Computed values

We ran r²SCAN on tetragonal YRuRhP2 [I-4m2] and found that its states at the Fermi level is 0.36 per eV per atom.

We ran r2SCAN+rVV10 on tetragonal LaBiSe [I4/mmm] and found that its states at the Fermi level is 0.086 per eV per atom.

We ran r²SCAN on hexagonal BaIr [P6_3/mmc] and found that its states at the Fermi level is 0.42 per eV per atom.

We ran r²SCAN on rhombohedral Ba3Mg2In7 [R-3m] and found that its states at the Fermi level is 0.43 per eV per atom.

When ZrNb3In2C2 [P3m1] is calculated with r²SCAN, the states at the Fermi level is 0.33 per eV per atom.

When tetragonal Hf3CoRh2 [P4/mmm] is calculated with r²SCAN, the states at the Fermi level is 0.60 per eV per atom.

We ran r²SCAN on rhombohedral Zr2Ta3Mo [R-3m] and found that its states at the Fermi level is 1.25 per eV per atom.

We ran r2SCAN+rVV10 on SnAsSe3 [P63mc] and found that its states at the Fermi level is 0.51 per eV per atom.